Within DFT (r2SCAN), a neutral Ag vacancy in Ba4Ag2Ga [R-3m] (28-atom cell, from the pure elements) is found to have a formation energy of 0.63 eV.
Within optB88-vdW, neutral Co_Ge in Co3Ga3Ge [No. 166] (28-atom supercell, referenced to the pure elements) (remark: doubtful: it includes the strain energy of another functional's geometry) is found to have a formation energy of -0.10 eV.
Within OFR2, neutral V_B in La5B2N4O2 [No. 2] (26-atom supercell, referenced to the pure elements) (remark: doubtful: it includes the strain energy of another functional's geometry) is found to have a formation energy of 3.02 eV.
Neutral V_Te in ZnTe [No. 166] (28-atom cell, Te-rich growth conditions) was studied in r2SCAN+rVV10, where its formation energy equals 2.42 eV.
Within DFT (r2SCAN), neutral F_i in Rb2NaRhBr6 [No. 164] (30-atom supercell, referenced to the pure elements) is found to have a formation energy of -0.94 eV.
Neutral In_i in Hf4InC2As [No. 187] (32-atom supercell, referenced to the pure elements) was studied in DFT (PBEsol), where its formation energy equals 2.34 eV.
Neutral Sc_Ga in ScCoNiGa [No. 216] (32-atom supercell, referenced to the pure elements) was studied in hybrid DFT (HSE06) (remark: doubtful: it includes the strain energy of another functional's geometry), where its formation energy equals 1.18 eV.
Within r2SCAN+SOC, a neutral Cr vacancy in Mo3Cr [Pm-3n] (32-atom cell, Mo-rich) is found to have a formation energy of 3.39 eV.
Neutral Pt_i in Pt2PdF9 [No. 150] (36-atom supercell, referenced to the pure elements) was studied in SevenNet-l3i5 (machine-learned potential), where its formation energy equals 1.82 eV.
Within PET-OMat-S (machine-learned potential), a neutral H interstitial in Ti2Pt2Pd [P4/mbm] (30-atom cell, from the pure elements) is found to have a formation energy of 0.00 eV.
A neutral Sn vacancy in SnGeTe3 [P-31m] (30-atom cell, from the pure elements) was studied in r2SCAN+rVV10, where its formation energy equals 1.63 eV.
Neutral V_S (site 2 of 2) in Sc4SeS3 [No. 194] (48-atom supercell, referenced to the pure elements) was studied in r2SCAN+SOC (remark: doubtful: it includes the strain energy of another functional's geometry), where its formation energy equals 4.69 eV.